Simulation summary

At the r2SCAN+U level, Cu2MoO5 (C2/m) shows a calculated density of 4.69 g/cm³ and an energy above the convex hull of competing phases of 28 meV/atom.

At the DFT (r2SCAN) level, the Va_S (q = 0) defect in LiAuS (#70) shows a M_tot(with vacancy) − M_tot(pristine) of 0.00 μ_B.

At the DFT (r2SCAN) level, VWSe₂S₂ (#187) shows an E_form of -0.86 eV atom⁻¹.

According to hybrid DFT (HSE06), BaPr₂PdO₅ (#127) (remark: 4f levels left out) has a computed band gap Eg of 4.12 eV.